Ti₂Rh (Cmcm)
functional: r2SCAN
intraband plasma frequency: 3.82 eV
rms band velocity at the Fermi level: 3.32 ×10⁵ m/s
resistivity–mean free path product (ρλ): 11.9 ×10⁻¹⁶ Ω m²
lowest free-carrier plasma energy: 2.65 eV
highest plasma frequency ω_p in any direction: 4.63 eV
product of resistivity and electron mean free path along the most favourable axis: 8.24 ×10⁻¹⁶ Ω m²

LaMg₂GaSn (I4mm)
functional: r2SCAN
intraband plasma frequency: 3.72 eV
rms band velocity at the Fermi level: 4.34 ×10⁵ m/s
resistivity–mean free path product (ρλ): 17.5 ×10⁻¹⁶ Ω m²
lowest free-carrier plasma energy: 3.17 eV
highest plasma frequency ω_p in any direction: 4.63 eV
product of resistivity and electron mean free path along the most favourable axis: 10.6 ×10⁻¹⁶ Ω m²

CaScInGa (P4mm)
functional: r2SCAN
intraband plasma frequency: 4.54 eV
rms band velocity at the Fermi level: 6.16 ×10⁵ m/s
resistivity–mean free path product (ρλ): 15.7 ×10⁻¹⁶ Ω m²
lowest free-carrier plasma energy: 4.43 eV
highest plasma frequency ω_p in any direction: 4.76 eV
product of resistivity and electron mean free path along the most favourable axis: 13.2 ×10⁻¹⁶ Ω m²

Ba₅In (P4/mmm)
functional: r2SCAN
intraband plasma frequency: 1.63 eV
rms band velocity at the Fermi level: 3.82 ×10⁵ m/s
resistivity–mean free path product (ρλ): 82.3 ×10⁻¹⁶ Ω m²
lowest free-carrier plasma energy: 0.07 eV
highest plasma frequency ω_p in any direction: 1.99 eV
product of resistivity and electron mean free path along the most favourable axis: 55.0 ×10⁻¹⁶ Ω m²

Ti₆CoN (P1̄)
functional: r2SCAN
intraband plasma frequency: 1.73 eV
rms band velocity at the Fermi level: 1.60 ×10⁵ m/s
resistivity–mean free path product (ρλ): 28.8 ×10⁻¹⁶ Ω m²
lowest free-carrier plasma energy: 1.38 eV
highest plasma frequency ω_p in any direction: 2.14 eV
product of resistivity and electron mean free path along the most favourable axis: 19.9 ×10⁻¹⁶ Ω m²

YAg8Ga4 (I4/mmm)
functional: r2SCAN
intraband plasma frequency: 4.95 eV
rms band velocity at the Fermi level: 7.37 ×10⁵ m/s
resistivity–mean free path product (ρλ): 15.7 ×10⁻¹⁶ Ω m²
lowest free-carrier plasma energy: 4.54 eV
highest plasma frequency ω_p in any direction: 5.67 eV
product of resistivity and electron mean free path along the most favourable axis: 12.8 ×10⁻¹⁶ Ω m²

Fe₄Rh₂GaSi (P4̄m2)
functional: r2SCAN
intraband plasma frequency: 4.74 eV
rms band velocity at the Fermi level: 4.15 ×10⁵ m/s
resistivity–mean free path product (ρλ): 11.1 ×10⁻¹⁶ Ω m²
lowest free-carrier plasma energy: 4.70 eV
highest plasma frequency ω_p in any direction: 4.82 eV
product of resistivity and electron mean free path along the most favourable axis: 10.9 ×10⁻¹⁶ Ω m²

Sn₄Bi₃ (R3̄m)
functional: r2SCAN+rVV10
intraband plasma frequency: 7.00 eV
rms band velocity at the Fermi level: 12.3 ×10⁵ m/s
resistivity–mean free path product (ρλ): 13.1 ×10⁻¹⁶ Ω m²
lowest free-carrier plasma energy: 5.96 eV
highest plasma frequency ω_p in any direction: 7.47 eV
product of resistivity and electron mean free path along the most favourable axis: 11.8 ×10⁻¹⁶ Ω m²

HfMnFe4 (F-43m)
functional: r2SCAN
intraband plasma frequency: 3.35 eV
rms band velocity at the Fermi level: 3.12 ×10⁵ m/s
resistivity–mean free path product (ρλ): 15.3 ×10⁻¹⁶ Ω m²
transport spin polarization P_t: 49 %

La₅Bi₂Sb₂ (Cmce)
functional: r2SCAN+rVV10
intraband plasma frequency: 1.69 eV
rms band velocity at the Fermi level: 2.04 ×10⁵ m/s
resistivity–mean free path product (ρλ): 37.7 ×10⁻¹⁶ Ω m²
lowest free-carrier plasma energy: 1.51 eV
highest plasma frequency ω_p in any direction: 1.81 eV
product of resistivity and electron mean free path along the most favourable axis: 33.5 ×10⁻¹⁶ Ω m²

La₇Sn (Fm3̄m)
functional: r2SCAN
intraband plasma frequency: 3.19 eV
rms band velocity at the Fermi level: 3.21 ×10⁵ m/s
resistivity–mean free path product (ρλ): 16.4 ×10⁻¹⁶ Ω m²

Cr₆CN (P1̄)
functional: r2SCAN
intraband plasma frequency: 0.71 eV
rms band velocity at the Fermi level: 1.14 ×10⁵ m/s
resistivity–mean free path product (ρλ): 132 ×10⁻¹⁶ Ω m²
lowest free-carrier plasma energy: 0.62 eV
highest plasma frequency ω_p in any direction: 0.81 eV
product of resistivity and electron mean free path along the most favourable axis: 116 ×10⁻¹⁶ Ω m²

VMo₁₄Cr (P4/mmm)
functional: r2SCAN
intraband plasma frequency: 6.57 eV
rms band velocity at the Fermi level: 6.86 ×10⁵ m/s
resistivity–mean free path product (ρλ): 8.77 ×10⁻¹⁶ Ω m²
lowest free-carrier plasma energy: 6.53 eV
highest plasma frequency ω_p in any direction: 6.60 eV
product of resistivity and electron mean free path along the most favourable axis: 8.71 ×10⁻¹⁶ Ω m²

YRe₂ (P6₃/mmc)
functional: r2SCAN
intraband plasma frequency: 3.95 eV
rms band velocity at the Fermi level: 3.99 ×10⁵ m/s
resistivity–mean free path product (ρλ): 13.8 ×10⁻¹⁶ Ω m²
lowest free-carrier plasma energy: 3.82 eV
highest plasma frequency ω_p in any direction: 4.19 eV
product of resistivity and electron mean free path along the most favourable axis: 11.8 ×10⁻¹⁶ Ω m²

V₂ZnGa (P4/mmm)
functional: r2SCAN
intraband plasma frequency: 3.95 eV
rms band velocity at the Fermi level: 4.98 ×10⁵ m/s
resistivity–mean free path product (ρλ): 16.4 ×10⁻¹⁶ Ω m²
lowest free-carrier plasma energy: 3.87 eV
highest plasma frequency ω_p in any direction: 4.10 eV
product of resistivity and electron mean free path along the most favourable axis: 14.1 ×10⁻¹⁶ Ω m²

Mn3Fe (Amm2)
functional: r2SCAN
intraband plasma frequency: 2.90 eV
rms band velocity at the Fermi level: 2.09 ×10⁵ m/s
resistivity–mean free path product (ρλ): 13.3 ×10⁻¹⁶ Ω m²
lowest free-carrier plasma energy: 2.43 eV
highest plasma frequency ω_p in any direction: 3.28 eV
product of resistivity and electron mean free path along the most favourable axis: 10.6 ×10⁻¹⁶ Ω m²

Ni₅Pt₄Au (P4/mmm)
functional: r2SCAN
intraband plasma frequency: 5.92 eV
rms band velocity at the Fermi level: 4.19 ×10⁵ m/s
resistivity–mean free path product (ρλ): 7.87 ×10⁻¹⁶ Ω m²
lowest free-carrier plasma energy: 5.05 eV
highest plasma frequency ω_p in any direction: 6.31 eV
product of resistivity and electron mean free path along the most favourable axis: 6.54 ×10⁻¹⁶ Ω m²

CaPd₇Te₂ (I4/mmm)
functional: r2SCAN
intraband plasma frequency: 4.06 eV
rms band velocity at the Fermi level: 4.87 ×10⁵ m/s
resistivity–mean free path product (ρλ): 15.5 ×10⁻¹⁶ Ω m²
lowest free-carrier plasma energy: 4.02 eV
highest plasma frequency ω_p in any direction: 4.07 eV
product of resistivity and electron mean free path along the most favourable axis: 14.3 ×10⁻¹⁶ Ω m²

Fe5Pt4Au (P4/mmm)
functional: r2SCAN
intraband plasma frequency: 6.50 eV
rms band velocity at the Fermi level: 5.98 ×10⁵ m/s
resistivity–mean free path product (ρλ): 8.68 ×10⁻¹⁶ Ω m²
lowest free-carrier plasma energy: 5.88 eV
highest plasma frequency ω_p in any direction: 6.79 eV
product of resistivity and electron mean free path along the most favourable axis: 7.24 ×10⁻¹⁶ Ω m²

Pd₅AgAs (P4/mmm)
functional: r2SCAN
intraband plasma frequency: 5.14 eV
rms band velocity at the Fermi level: 6.62 ×10⁵ m/s
resistivity–mean free path product (ρλ): 12.9 ×10⁻¹⁶ Ω m²
lowest free-carrier plasma energy: 5.03 eV
highest plasma frequency ω_p in any direction: 5.37 eV
product of resistivity and electron mean free path along the most favourable axis: 11.2 ×10⁻¹⁶ Ω m²

SrY₂Sn₂ (P4/mbm)
functional: r2SCAN
intraband plasma frequency: 1.39 eV
rms band velocity at the Fermi level: 1.97 ×10⁵ m/s
resistivity–mean free path product (ρλ): 54.7 ×10⁻¹⁶ Ω m²
lowest free-carrier plasma energy: 1.31 eV
highest plasma frequency ω_p in any direction: 1.43 eV
product of resistivity and electron mean free path along the most favourable axis: 53.3 ×10⁻¹⁶ Ω m²

ZrTi₃In₃ (P6₃/m)
functional: r2SCAN
intraband plasma frequency: 1.71 eV
rms band velocity at the Fermi level: 1.87 ×10⁵ m/s
resistivity–mean free path product (ρλ): 34.2 ×10⁻¹⁶ Ω m²
lowest free-carrier plasma energy: 1.54 eV
highest plasma frequency ω_p in any direction: 2.02 eV
product of resistivity and electron mean free path along the most favourable axis: 25.5 ×10⁻¹⁶ Ω m²

BaFe₂Al₃ (Cmcm)
functional: r2SCAN
intraband plasma frequency: 1.62 eV
rms band velocity at the Fermi level: 1.81 ×10⁵ m/s
resistivity–mean free path product (ρλ): 37.4 ×10⁻¹⁶ Ω m²
lowest free-carrier plasma energy: 1.41 eV
highest plasma frequency ω_p in any direction: 1.97 eV
product of resistivity and electron mean free path along the most favourable axis: 26.1 ×10⁻¹⁶ Ω m²

MgAg3Al2 (P63/mmc)
functional: r2SCAN
intraband plasma frequency: 6.86 eV
rms band velocity at the Fermi level: 10.6 ×10⁵ m/s
resistivity–mean free path product (ρλ): 11.7 ×10⁻¹⁶ Ω m²
lowest free-carrier plasma energy: 6.76 eV
highest plasma frequency ω_p in any direction: 6.91 eV
product of resistivity and electron mean free path along the most favourable axis: 11.7 ×10⁻¹⁶ Ω m²